Calculated properties

LAK on r2SCAN geometries run on reduced-density amorphous InGaZnO4 (ρ = 4.75 g cm⁻³), In atom (bonded to 5 O at 2.06 to 2.19 Å), defect-free, melt-quenched sample 4 (remark: such values missed their lab check, which had only other elements; a learned potential made the glass) finished: ¹¹⁵In NQCC (C_Q) = 276 MHz